DFT results

MACE-MPA-0 (machine-learned potential) run on Li₂SnN₂ (space group P3̄m1), (101̄1)-oriented surface, 10.0 Å film finished: surface energy = 1.09 J/m²
optB88-vdW run on 3C-SiC, (110)-oriented surface, 6.2 Å film, hydrogen-capped finished: ionization potential = 5.41 eV
GGA-PBE run on SnSiGe₂ (space group Pmm2) finished: lattice constant a = 4.154 Å, lattice constant b = 4.204 Å, lattice constant c = 5.928 Å
GGA-PBEsol run on Li₂FeNi₃O₈ (space group R3̄m) (remark: doubtful) finished: lattice constant a = 5.660 Å, lattice constant c = 13.77 Å, density = 4.877 g/cm³, mean distance to the nearest neighbour = 1.891 Å, mean distance from Li to its 4 nearest neighbours = 1.927 Å
LDA run on ZrTiO4 (space group I-4m2) finished: lattice constant a = 3.861 Å, lattice constant c = 10.07 Å, density = 4.492 g/cm³, mean distance to the nearest neighbour = 1.965 Å, mean distance from Zr to its 6 nearest neighbours = 2.061 Å [measured: ZrTiO4 (orthorhombic, Pbcn): density 5.15 g/cm³ (theoretical density from unit cell)]
r²SCAN run on ZrRe2 (space group P63/mmc), neutral Zr vacancy, 36-atom cell, Re-rich finished: defect formation energy = 3.26 eV
GGA-PBE run on AlTaO₄ (space group C2/m), (110)-oriented surface, 7.2 Å film finished: theoretical band gap = 4.00 eV
GGA-PBE run on CsCl-type SiCo (space group Pm3̄m), (110)-oriented surface, 9.8 Å film finished: work function = 4.83 eV [measured: SiCo (P213): work function 4.87 eV (polycrystal)]
PBEsol+D3 run on In₂Te₅ (space group Cmc2₁) (remark: doubtful: it includes the strain energy of another functional's geometry) finished: energy of formation = -0.20 eV per atom [measured: In2Te5 (phase not stated): formation enthalpy -0.2596 eV/atom (298.15 K)]
GGA-PBE run on Hf2TiVO8 (space group Pm), neutral Hf vacancy (site 2 of 2), 24-atom cell finished: mean outward shift of the defect site's first shell of neighbours = 0.326 Å, largest shift of a host atom = 0.980 Å
LDA run on Li₃PSe₄ (space group I4̄2m) finished: elastic Debye temperature = 192.8 K
GGA-PBEsol run on ZnTiO₂Cl₂, point defect Br_{Cl} (next to 2 Ti) in a sheet, 1 in 8 (remark: doubtful) finished: ionization potential = 7.43 eV